Calculated properties

amorphous oxide with a metal composition of In:Ga:Zn = 1:3:6, 11 non-hydroxyl O atoms (those within 4 Å of the defect) at interstitial H (charge -1; as a hydroxyl; nearest metals Ga at 2.5 Å, Zn at 2.7 Å, Ga at 2.8 Å, Zn at 2.9 Å and In at 2.9 Å) by r2SCAN (remark: not checked against measurements; a learned potential made the glass; metals trap two of the electrons, and in HSE06 such forms are almost never as stable as charge +1; includes a lasting rearrangement of the glass; without the cell's charged background, about 0.2 eV higher per unit of positive charge) -> mean initial-state O 1s binding-energy shift (relative to the same atoms without the defect) 0.00 eV
gaseous AlMe(OMe), name: methoxo(methyl)aluminium by binary-encounter-Bethe (BEB) theory on G0W0 levels//ωB97X-D3(BJ) (remark: not checked against measurements) -> total electron-impact ionization cross section at 8 eV 0.0681 Å², total electron-impact ionization cross section at 10 eV 0.418 Å², total electron-impact ionization cross section at 12 eV 0.940 Å², total electron-impact ionization cross section at 15 eV 2.21 Å², total electron-impact ionization cross section at 20 eV 4.82 Å², total electron-impact ionization cross section at 30 eV 8.35 Å²